| compound | space group | method | remark | result | experiment |
|---|---|---|---|---|---|
| Pd2CoSe6 | C2/m, monoclinic | r2SCAN+rVV10 | elastically unstable | density 6.62 g/cm³ | - |
| CaCuSn2 | Cmcm | r2SCAN | - | density 5.91 g/cm³ | - |
| TlRb3F6 | I4/mmm, tetragonal | r2SCAN | - | density 4.21 g/cm³ | - |
| Cr2La3N6 | I4/mmm, tetragonal | r2SCAN | - | density 6.77 g/cm³ | - |
| ScMg2Co9 | R-3m | r2SCAN | - | density 6.61 g/cm³ | - |
| AlCuSrSi2 | I-4m2, tetragonal | r2SCAN | - | density 4.22 g/cm³ | - |
| Sn2ZnAuBa | I-4m2, tetragonal | r2SCAN | - | density 8.05 g/cm³ | - |
| SnPt3Sr2Ge4 | P-4m2, tetragonal | r2SCAN | - | density 9.37 g/cm³ | - |
| AuZrY | P21/m, monoclinic | r2SCAN | - | density 8.71 g/cm³ | - |
| At4Cl | P1 | r2SCAN+rVV10 | - | density 5.93 g/cm³; formation energy with spin-orbit coupling -0.082 eV/atom | - |
| Pt2V5Ti | P-4m2, tetragonal | r2SCAN | - | density 10.2 g/cm³ | - |
| NbTiLa2N5 | Cmc21, orthorhombic | r2SCAN | - | density 6.46 g/cm³ | - |
| Lu2Sr3O6 | I4/mmm, tetragonal | r2SCAN | - | density 6.55 g/cm³ | - |
| MnCu5F12 | C2/m, monoclinic | r2SCAN+U | - | density 4.78 g/cm³ | - |
| AgGaSe2 | Pmn21 | r2SCAN+rVV10 | - | density 5.62 g/cm³ | AgGaSe2 (chalcopyrite, I-42d): density = 5.84 g/cm³ (X-ray) |
| Pd2AgAu3In3 | P-62m | r2SCAN | - | density 12.8 g/cm³ | - |
| Sn4Co | Ccce, orthorhombic | r2SCAN | - | density 7.92 g/cm³ | - |
| scheelite NbYO4 | - | r2SCAN | elastically unstable | density 5.50 g/cm³ | density = 5.7 g/cm³ (fergusonite, tetragonal, natural mineral) |
| NiPd2Ag | P4/mmm | r2SCAN | - | density 10.9 g/cm³ | - |